First-principles data

Tl-2212 (Tl-2212) was studied in DFT (r2SCAN), where its spin magnetic moment of Cu equals 0.45 μ_B.
Within optB88-vdW, orthorhombic Ca<sub>2</sub>CuO<sub>3</sub> (dicalcium cuprate) in Immm is found to have a spin magnetic moment of Cu of 0.26 μ_B. Experiment gives it an ordered moment of 0.1 μB (for Cu, approximate value).
Within BLYP, haydeeite (Cl<sub>2</sub>Cu<sub>3</sub>H<sub>6</sub>MgO<sub>6</sub>) is found to have a spin magnetic moment of Cu of 0.60 μ_B.
orthorhombic BaCuO<sub>5</sub>Sm<sub>2</sub> in Pnma was studied in DFT (LDA) (remark: 4f moments left out), where its spin magnetic moment of Cu equals 0.51 μ_B.